LaPbSbO₆ in P312, trigonal, +2% (11-20) biaxial strain; HSE06; theoretical smallest direct gap 3.728 eV
Zn₂Mg₂SeTe₃ in R3m, rhombohedral, uniaxial strain ∥ [11-20]: +1%; HSE06; theoretical smallest direct gap 2.364 eV; energy relative to the unstrained structure 0.490 meV atom⁻¹; axial stress under uniaxial loading (tensile positive) 0.529 GPa
Cd₄SSeTe₂ in P-42m, tetragonal, [001]–[100] shear strain: +6.75%; HSE06; theoretical smallest direct gap 1.207 eV; energy relative to the unstrained structure 9.506 meV atom⁻¹; σ_shear 1.457 GPa
SrZrGe2O7 in C2; r2SCAN50; theoretical smallest direct gap 9.254 eV
PtNi₃O₆ in R3, rhombohedral, +1% (0001) biaxial strain; HSE06; theoretical smallest direct gap 1.990 eV; maximum atom-resolved spin moment 1.725 μB; energy relative to the unstrained structure 2.287 meV atom⁻¹; average of the two in-plane principal stresses (tension taken as positive) 3.729 GPa
Pb₄Se₃Te in Cmmm, orthorhombic; HSE12; theoretical smallest direct gap 0.794 eV
SiC in I212121, +1% biaxial strain in the (001) plane; HSE06; theoretical smallest direct gap 0.165 eV; vs measured: unstrained SiC (3C, F-43m): smallest direct gap = 6.0 eV (298 K)
CaInBr₃ in Cmcm, orthorhombic; HSE12+SOC; theoretical smallest direct gap 4.346 eV
Rb₂HgSe in Fm-3m, cubic, fixed Cs₂HgSe cell; rSCAN; theoretical smallest direct gap 2.055 eV
K₂Na₂MgZn₃P₄ in Fmm2, orthorhombic, uniaxial strain ∥ [100]: +1%; r2SCAN+D3(BJ)-ATM; theoretical smallest direct gap 1.340 eV
YAgOSe in R-3m, rhombohedral; LDA; theoretical smallest direct gap 0.532 eV
CdSnS₂ in C2/m, monoclinic, (001) in-plane biaxial strain of +2.4%, no out-of-plane cell relaxation; GW (G0W0@r2SCAN); theoretical smallest direct gap 1.164 eV
AlBAs2 in R3m, -3% uniaxial strain along [1-100]; CAM-B3LYP; theoretical smallest direct gap 4.428 eV; energy relative to the unstrained structure 10.44 meV atom⁻¹; axial stress under uniaxial loading (tensile positive) -5.438 GPa
TiSi₂C₃ in Pmm2, orthorhombic, fixed ZrSi₂C₃ cell; LAK; theoretical smallest direct gap 1.902 eV
Cd₃PBrI₂ in Pm, monoclinic; HSE06; theoretical smallest direct gap 2.142 eV
Rb₂PbCd₂Se₄ in C2/m, monoclinic; HISS; theoretical smallest direct gap 2.728 eV